DFT results

At the harmonic transition-state theory on RPBE//rev-vdW-DF2 level, dissociation of adsorbed Al(CH₃)₃I into adsorbed Al(CH₃)₂I and CH₃ on Al/Cu-terminated η2-CuAl(001) (axis setting b < c < a) shows a log10 of the forward rate constant in s⁻¹ (200 °C) of 10.3, a log10 of the forward rate constant in s⁻¹ (300 °C) of 10.8, a log10 of the forward rate constant in s⁻¹ (400 °C) of 11.2 and a log10 of the backward rate constant in s⁻¹ (300 °C, per site at unit coverages) of 5.5.
At the harmonic transition-state theory on RPBE//rev-vdW-DF2 level, the reaction Rh(acac)(cod)* → Rh(cyclo[CCH2CH2CHCHCH2CH2CH])(acac)* + H* on Rh(211) precovered with 1.1 acac per nm² (1.78 nm² cell, acac: acetylacetonate, cod: 1,5-cyclooctadiene) (remark: may be too fast, as any rise to the separated fragments isn't counted; the reactant is unbound in this method, so this means little) shows a log10 of the forward rate constant in s⁻¹ (200 °C) of 10.7, a log10 of the forward rate constant in s⁻¹ (300 °C) of 11.1 and a log10 of the forward rate constant in s⁻¹ (400 °C) of 11.5.
According to harmonic transition-state theory on optB88-vdW//rev-vdW-DF2, the reaction dmap* → CH3N(CH3)CH2C(CH3)O* + H* on Al/Ni-terminated NiAl(110) precovered with 6.4 O per nm² (0.94 nm² cell, dmap: 1-dimethylamino-2-propoxide) (remark: the same calculation in rev-vdW-DF2 missed its lab check on clean surfaces' barriers; the barrier may be too high, as the path starts above the reactants' lowest state; the surface itself rearranges; the search may have missed a lower arrangement of the layer) has a log10 of the forward rate constant in s⁻¹ (200 °C) of 0.7, a log10 of the forward rate constant in s⁻¹ (300 °C) of 3.1 and a log10 of the forward rate constant in s⁻¹ (400 °C) of 4.8.
According to harmonic transition-state theory on rev-vdW-DF2, the elementary step N₂H₄* → NH₂NH* + H* on the Ir(111) surface precovered by 2.5 Me-amd nm⁻² (1.61 nm² cell, Me-amd: N,N'-dimethylacetamidinate) (remark: this method missed its lab check on clean surfaces' barriers) has a log10 of the forward rate constant in s⁻¹ (200 °C) of 6.7, a log10 of the forward rate constant in s⁻¹ (300 °C) of 7.7, a log10 of the forward rate constant in s⁻¹ (400 °C) of 8.4 and a log10 of the backward rate constant in s⁻¹ (300 °C, per site at unit coverages) of 5.7.
At the harmonic transition-state theory on rev-vdW-DF2 level, the reaction Ru(CH2CHCH2)2(cod)* → Ru(CH2CHCH2)(CH2CCH2)(cod)* + H* on Ru(0001) precovered with 1.9 CH2CHCH2 per nm² (1.59 nm² cell, cod: 1,5-cyclooctadiene) (remark: this method missed its lab check on clean surfaces' barriers; may be too fast, as any rise to the separated fragments isn't counted) shows a log10 of the forward rate constant in s⁻¹ (200 °C) of 7.1, a log10 of the forward rate constant in s⁻¹ (300 °C) of 8.2 and a log10 of the forward rate constant in s⁻¹ (400 °C) of 9.0.
At the harmonic transition-state theory on r2SCAN+rVV10//rev-vdW-DF2 level, the reaction HCOOH* → CHOH* + O* on Mo(321) precovered with 5.4 I per nm² (1.11 nm² cell) (remark: the same calculation in rev-vdW-DF2 missed its lab check on clean surfaces' barriers; the layer rearranges into a higher form than its reference, and a lower one may exist) shows a log10 of the forward rate constant in s⁻¹ (200 °C) of 10.1, a log10 of the forward rate constant in s⁻¹ (300 °C) of 10.6, a log10 of the forward rate constant in s⁻¹ (400 °C) of 10.9 and a log10 of the backward rate constant in s⁻¹ (300 °C, per site at unit coverages) of 1.2.
At the harmonic transition-state theory on r2SCAN+rVV10//rev-vdW-DF2 level, the decomposition of Si₂Cl₆* to SiCl₂SiCl₃* + Cl* over silicon-terminated NbSi₂(101̄2) with preadsorbed iodine (5.2 atoms/nm²) (in-plane cell area 1.53 nm²) (remark: the same calculation in rev-vdW-DF2 missed its lab check on clean surfaces' barriers; DFT didn't follow the whole path; may be too fast, as any rise to the separated fragments isn't counted) shows a log10 of the forward rate constant in s⁻¹ (200 °C) of -2.4, a log10 of the forward rate constant in s⁻¹ (300 °C) of 0.1, a log10 of the forward rate constant in s⁻¹ (400 °C) of 1.8 and a log10 of the reaction probability per collision from the gas (300 °C, if the layer doesn't block it) of -12.0.
At the harmonic transition-state theory on optB88-vdW//rev-vdW-DF2 level, the reaction CH2C* → CHC* + H* on Ni/Si-terminated NiSi(010) (axes b < a < c) (remark: the same calculation in rev-vdW-DF2 missed its lab check on barriers) shows a log10 of the forward rate constant in s⁻¹ (200 °C) of -0.7, a log10 of the forward rate constant in s⁻¹ (300 °C) of 1.8, a log10 of the forward rate constant in s⁻¹ (400 °C) of 3.5 and a log10 of the backward rate constant in s⁻¹ (300 °C, per site at unit coverages) of 6.8.
At the harmonic transition-state theory on r2SCAN+rVV10//rev-vdW-DF2 level, the reaction HfCp2* + H* → Hf(Cp)* + CpH* on Hf/N-terminated HfN(100) (remark: the same calculation in rev-vdW-DF2 missed its lab check on barriers; only an estimate, as no saddle converged) shows a log10 of the forward rate constant in s⁻¹ (200 °C, per site at unit coverages) of -17.7, a log10 of the forward rate constant in s⁻¹ (300 °C, per site at unit coverages) of -12.2, a log10 of the forward rate constant in s⁻¹ (400 °C, per site at unit coverages) of -8.4 and a log10 of the backward rate constant in s⁻¹ (300 °C, per site at unit coverages) of -4.6.
According to harmonic transition-state theory on RPBE//rev-vdW-DF2, the reaction CHOH* → COH* + H* on Al-terminated D023-ZrAl3(110) has a log10 of the forward rate constant in s⁻¹ (200 °C) of 0.6, a log10 of the forward rate constant in s⁻¹ (300 °C) of 2.7, a log10 of the forward rate constant in s⁻¹ (400 °C) of 4.2 and a log10 of the backward rate constant in s⁻¹ (300 °C, per site at unit coverages) of 9.0.
At the harmonic transition-state theory on RPBE//rev-vdW-DF2 level, the reaction Ti(CH3)2Cp2* → Ti(cyclo[CCHCHCHCH])(CH3)2(Cp)* + H* on Si-terminated C54-TiSi2(111) precovered with 13.2 H per nm² (in-plane cell area 1.82 nm²) (remark: the surface itself rearranges; the layer rearranges into a lower form than its reference; the layer has a lower arrangement that the search missed; counts from the reactant's rearranged layer; the top may be too high, as its layer is in a higher form than the reactant's; the search may have missed a lower arrangement of the layer; may include a further rebuilding of the surface; may be too fast, as any rise to the separated fragments isn't counted; the reactant is unbound in this method, so this means little) shows a log10 of the forward rate constant in s⁻¹ (200 °C) of -8.6, a log10 of the forward rate constant in s⁻¹ (300 °C) of -5.0 and a log10 of the forward rate constant in s⁻¹ (400 °C) of -2.5.
At the harmonic transition-state theory on optB88-vdW//rev-vdW-DF2 level, Ni(tmeda)Cl₂(ads) + AlH(CH₃)₂(ads) → Ni(tmeda)Cl(ads) + AlH(CH₃)₂Cl(ads) on Ni₂Al₃(101̄1) with Al termination (tmeda: tetramethylethylenediamine) (remark: the same calculation in rev-vdW-DF2 missed its lab check on barriers; a lower path, on which other bonds change too, may exist; a much lower path may exist) shows a log10 of the forward rate constant in s⁻¹ (200 °C, per site at unit coverages) of -0.9, a log10 of the forward rate constant in s⁻¹ (300 °C, per site at unit coverages) of 1.5, a log10 of the forward rate constant in s⁻¹ (400 °C, per site at unit coverages) of 3.2 and a log10 of the backward rate constant in s⁻¹ (300 °C, per site at unit coverages) of -2.2.
At the harmonic transition-state theory on RPBE//rev-vdW-DF2 level, the reaction C2H2* → 2 CH* on Si-terminated ZrSi2(021) (axes c < a < b) shows a log10 of the forward rate constant in s⁻¹ (200 °C) of 0.1, a log10 of the forward rate constant in s⁻¹ (300 °C) of 2.4, a log10 of the forward rate constant in s⁻¹ (400 °C) of 4.1, a log10 of the backward rate constant in s⁻¹ (300 °C, per site at unit coverages) of -3.2 and a log10 of the reaction probability per collision from the gas (300 °C) of 0.0.
According to harmonic transition-state theory on RPBE//rev-vdW-DF2, CH₃CHCHNCH₃(ads) → CH₃CCHNCH₃(ads) + H(ads) on Al/Cu-terminated θ-CuAl₂(101) has a log10 of the forward rate constant in s⁻¹ (200 °C) of 2.3, a log10 of the forward rate constant in s⁻¹ (300 °C) of 4.2 and a log10 of the forward rate constant in s⁻¹ (400 °C) of 5.5.
At the harmonic transition-state theory on r2SCAN+rVV10//rev-vdW-DF2 level, the reaction RuCl₂(CO)₃* → RuCl₂(CO)₂* + CO* on Al-terminated RuAl(100) precovered with 1.9 CH₃CH(CH₂)CH₃ per nm² (in-plane cell area 1.07 nm²) (remark: the same calculation in rev-vdW-DF2 missed its lab check on clean surfaces' barriers; it may split as it lands; may be too fast, as any rise to the separated fragments isn't counted) shows a log10 of the forward rate constant in s⁻¹ (200 °C) of 4.0, a log10 of the forward rate constant in s⁻¹ (300 °C) of 5.2 and a log10 of the forward rate constant in s⁻¹ (400 °C) of 6.1.
According to harmonic transition-state theory on r2SCAN+rVV10//rev-vdW-DF2, the reaction HfCpCl3* + SiI3* → HfCpCl2* + SiClI3* on Si-terminated HfSi(210) (axes b < c < a) (remark: the same calculation in rev-vdW-DF2 missed its lab check on barriers; an adsorbate has partly split; the barrier may be too low, as DFT didn't follow the whole path) has a log10 of the forward rate constant in s⁻¹ (200 °C, per site at unit coverages) of -6.5, a log10 of the forward rate constant in s⁻¹ (300 °C, per site at unit coverages) of -3.0 and a log10 of the forward rate constant in s⁻¹ (400 °C, per site at unit coverages) of -0.5.